DFT results

formula	symmetry	theory	remark	result
Gd2MgO2Se2	P42/nmc	r2SCAN	-	electron mass (in the ab plane) 1.5 m_e; electron mass (along c) 1.3 m_e
rhombohedral Ga4IrRh2Sr	#166	r2SCAN	-	unscreened plasma energy of free electrons 3.95 eV; least unscreened plasma energy over polarisations 1.41 eV; lowest plasmon 15.95 eV; sunlight absorbed by an opaque piece 47 %; daylight through a 10 nm film 29 %; width of hyperbolic range 0.00 eV
C5H5AgClN5O4	P-1	r²SCAN + SOC	-	valence spin splitting 0.00 meV; valence spin splitting coefficient α 0.00 eV Å; conduction spin splitting 0.00 meV; conduction spin splitting coefficient α 0.00 eV Å
triclinic C10H11N3OS	#2	r²SCAN+rVV10	-	volume 10 Å³ per atom
orthorhombic Ba2GeTe4	#40	r²SCAN+rVV10 shifted to the HSE06 gap	-	calculated onset above band gap 0.79 eV; onset of direct absorption at 10 per μm 2.39 eV; direct absorption at 589 nm 0.97 per μm; efficiency of an ideal solar cell 0.5 μm thick by direct absorption 12.8 %
Y4ZnC2Bi	P-6m2	r2SCAN	metallic, and in good metals electrons carry most of the heat	bulk over shear modulus 1.78; longitudinal sound speed 4.67 km/s; transverse sound speed 2.65 km/s; mean sound speed 2.94 km/s; Debye temperature 313 K; minimum lattice thermal conductivity 0.71 W/(m K)
triclinic C18H15Cl2N3O2	#2	r²SCAN+rVV10	-	calculated least direct gap 3.28 eV
HoNi4As2	P42/mnm	r2SCAN	-	interband ε2 (0.5 eV) 97; interband ε2 (0.75 eV) 56; interband ε2 (1 eV) 27; interband ε2 (1.25 eV) 24; interband ε2 (1.5 eV) 19; interband ε2 (2 eV) 14
orthorhombic Pt5CoNb2	#38	r2SCAN	-	mean Bader basin volume (Nb) 11.8 Å³; mean Bader basin volume (Co) 11.3 Å³; mean Bader basin volume (Pt) 17.4 Å³
tetragonal GaZn2Ni3	#123	r2SCAN	-	absorption of a small sphere in water (400 to 700 nm) 25 μm²/μm³; absorption of a small sphere in water (700 to 1350 nm) 6.0 μm²/μm³
monoclinic Sn8Mg8La5	#12	r2SCAN	-	states at Fermi level with spin-orbit coupling 0.32 per eV per atom
SrGa	P-1	r2SCAN	-	width of hyperbolic range 0.00 eV; mean interband ε2 from 800 to 2500 nm 22